1. Ti6PdSb2 [P31m], neutral Ti vacancy (13-fold site), 27-atom cell: r2SCAN meta-GGA average outward displacement of the defect's nearest neighbors -0.012 Å, largest atomic shift in the host crystal 0.130 Å
2. Ba2PbB6O12 [R-3], neutral Ba vacancy, 42-atom cell, from the pure elements: HSE06 hybrid DFT formation enthalpy 7.95 eV
3. Pd4W [R-3m, rhombohedral], Pt incorporated on the Pd sublattice (Pt(Pd)) (next to 12 Pd), site fraction 1/28: HSE06 hybrid DFT mean density of states in a window of roughly ±0.4 eV centred on EF 0.786 states/eV per atom
4. Pd7Au [Fm-3m]: HSEsol mean density of states in a window of roughly ±0.4 eV centred on EF 1.138 states/eV per atom